Computed values

Sc3AsS2 in P-3m1, (10-10) face, film 9.6 angstroms in thickness by DFT (PBEsol) => surface energy per unit area 1.40 J/m2
Pb2ZrTiO6 (lead zirconate titanate 50/50) in P4mm, neutral V_O (next to 2 Ti), 30-atom host supercell by DFT (r2SCAN) => mean radial shift ⟨Δr⟩ of the defect's first neighbours (negative if inward) 0.164 Å, maximum displacement of a host atom from its unrelaxed position 0.274 Å
Mg4Pd5Sn6 in Cm, Ag_Mg (site 3 of 4), substituted fraction x = 1/12 by hybrid DFT (HSE06) => D(E) averaged from about 0.4 eV below to about 0.4 eV above EF 0.333 states/eV per atom
Ag3CuAl2 in P4mm, (110) face, film 6.4 angstroms in thickness by HSEsol => electron work function 4.36 eV
Cu2CdSiS2Te2 in C2, As substituting for Te, 1 in 8 by DFT (PBEsol) => substitution energy E_sub 0.62 eV
AgCu9 in P4/m by SevenNet-l3i5 (machine-learned potential) => polycrystalline shear modulus in the Voigt-Reuss-Hill approximation 35.60 GPa, Young's modulus (Voigt–Reuss–Hill average) 98.43 GPa, elastic constant C11 176.1 GPa, elastic constant C12 111.6 GPa, elastic constant C13 129.7 GPa, elastic constant C33 160.2 GPa
YLuSc2O6 in R3, neutral V_Y, 40-atom host supercell by DFT (r2SCAN) => net magnetic moment of the simulation cell (spin only) 3 μB, largest atomic spin magnetic moment 0.617 μB
LaAlWO6 in P312, (11-20) face, film 10.1 angstroms in thickness by hybrid DFT (HSE06) => avg. NN distance rNN 1.884 Å, vertical distance between the film's topmost and bottommost nuclei 9.567 Å, shortest interatomic distance 1.726 Å
Hf2TiV2Se10 in P-3m1, neutral Li_i, 45-atom simulation cell, with respect to the elemental phases by DFT (LDA) (remark: doubtful: it includes the strain energy of another functional's geometry) => E_form -2.08 eV
Rb5ClI4 in Immm, (010) face, film 10.8 angstroms in thickness by DFT (r2SCAN) => surface energy per unit area 0.09 J/m2
YRhSb in F-43m, La substituting for Y, 1 in 8 by DFT (PBEsol) => D(E) averaged from about 0.4 eV below to about 0.4 eV above EF 0.931 states/eV per atom
Cd4Zn2STe5 in Cm by optB86b-vdW => calculated largest Eg near the Fermi energy 0.512 eV, calculated HOMO-LUMO gap 0.512 eV